Computed values

PuNpSc2O8 (space group Cmmm) by r2SCAN+U => net moment 0.4 μB per atom
Nb3Ca2Ba5O15 (space group I4/m) by r2SCAN meta-GGA => net moment 0.0 μB per atom
Mn4Ac2Ba2O11 (space group Cmmm) by r2SCAN+U => net moment 0.0 μB per atom
MnBaSi (space group Cmcm) by r2SCAN+rVV10 => net moment 0.0 μB per atom
CuLi3O2F2 (space group Cmmm) by r2SCAN meta-GGA => net moment 0.0 μB per atom
Rb2MgVBr6 (space group R-3m) by r2SCAN+U+rVV10 => net moment 0.0 μB per atom
AlNi3O6 (space group P-3m1) by r2SCAN+U => net moment 0.3 μB per atom
InPd2Ti2 (space group P4/mbm) by r2SCAN meta-GGA => net moment 0.0 μB per atom
Rb3AsCl7 (space group P4/mbm) by r2SCAN+rVV10 => net moment 0.0 μB per atom
VKRb3Cl6 (space group R-3c) by r2SCAN+U+rVV10 => net moment 0.0 μB per atom
NiY3 (space group Pnma) by r2SCAN meta-GGA => net moment 0.2 μB per atom
C12H20N2O2 (space group C2/c) by r2SCAN+rVV10 => net moment 0.0 μB per atom
Rh3Fe2Sr (space group P6/mmm) by r2SCAN meta-GGA => net moment 1.3 μB per atom
Zr6NiCl15 (space group Im-3m) by r2SCAN meta-GGA => net moment 0.0 μB per atom
Fe5MnNb2B2 (space group P4/mbm) by r2SCAN meta-GGA => net moment 0.0 μB per atom
Ni6Co2Cr (space group Fmmm) by r2SCAN meta-GGA => net moment 0.4 μB per atom
Mn6MoTi5 (space group Immm) by r2SCAN meta-GGA => net moment 0.3 μB per atom
RuCuCa2O6 (space group C2) by r2SCAN+U => net moment 0.1 μB per atom
Ru2BiBa3O9 (space group C2/c) by r2SCAN meta-GGA => net moment 0.0 μB per atom
AmPa2O7 (space group R-3m) by r2SCAN meta-GGA => net moment 0.0 μB per atom
CaPuTi2O6 (space group Pc) by r2SCAN+U => net moment 0.0 μB per atom
Ru2CuO6 (space group P4_2/mnm) by r2SCAN meta-GGA => net moment 0.0 μB per atom
YCe2K3O6 (space group C2/m) by r2SCAN+U => net moment 0.0 μB per atom
ZnMn2Hf3 (space group P4/mmm) by r2SCAN meta-GGA => net moment 0.6 μB per atom